PBE+D3(BJ) run on Cd2ZnCl6 (C2/m, no. 12), isolated sheet, 2-layer finished: electron effective mass = 0.40 m₀
LDA run on Sn4Se3S5 (Cm, no. 8) finished: electron effective mass = 0.43 m₀
PBEsol run on MgCd2ZnO4 (Amm2) finished: electron effective mass = 0.14 m₀
r2SCAN run on W2MoTe3SSe2, isolated sheet finished: electron effective mass = 0.44 m₀
PBE+rVV10L run on HfSSe (P2_1/m, no. 11) finished: electron effective mass = 0.74 m₀
PBE run on Pb6S3SeTe2 (P2/m) (remark: doubtful: the gap is so narrow that the bands may be inverted) finished: electron effective mass = 0.15 m₀
rev-vdW-DF2 run on 2H-WSSe, isolated sheet, 1 monolayer (remark: doubtful) finished: electron effective mass = 0.35 m₀
PBE+D3(BJ) run on InAl4P3As2 (R3m, no. 160) finished: electron effective mass = 0.35 m₀
r2SCAN run on In2AlGaSb4 (I-42m, no. 121) finished: electron effective mass = 0.04 m₀
LDA run on SnPtSe4 (C2/m, no. 12), isolated sheet, 1 monolayer (remark: doubtful) finished: electron effective mass = 0.46 m₀
LDA run on ScIn2AlO6 (R3, no. 146) finished: electron effective mass = 0.33 m₀
PBE run on Cs2CdCl2F2 (I4/mmm, no. 139) finished: electron effective mass = 0.53 m₀
LDA run on MgCd2Se2S (P2_1, no. 4) finished: electron effective mass = 0.13 m₀
PBE run on SnGeSi4 (P3m1, no. 156) (remark: doubtful: the gap is so narrow that the bands may be inverted) finished: electron effective mass = 0.24 m₀
PBE+D3(BJ) run on δ-gallium(II) selenide, isolated sheet, 3-layer finished: electron effective mass = 0.13 m₀
LDA run on ZnCdIn4O8 (F-43m, no. 216) finished: electron effective mass = 0.15 m₀
r2SCAN run on SnGe3Te4 (Cm, no. 8) (remark: doubtful) finished: electron effective mass = 0.21 m₀
MS2 run on Ga4Al2AsP5 (P1, no. 1) (remark: doubtful) finished: electron effective mass = 0.33 m₀
LDA run on Sn5ZnO6 (Pm, no. 6) finished: electron effective mass = 0.41 m₀
PBEsol run on Cs2CdHgBr6 (P-3m1, no. 164) finished: electron effective mass = 0.44 m₀
r2SCAN run on Mg3Cd2Be2ZnS8 (P2) finished: electron effective mass = 0.26 m₀
LDA run on ScBiSb2Te6 (Cm, no. 8), isolated sheet, 2-layer (remark: doubtful) finished: electron effective mass = 0.18 m₀
revTPSS run on Zr2SSe3 (Cm), sheet, 3 layers (remark: doubtful) finished: electron effective mass = 0.42 m₀
r2SCAN+rVV10 run on BiScSTe2 (R3m, no. 160) (remark: doubtful) finished: electron effective mass = 0.77 m₀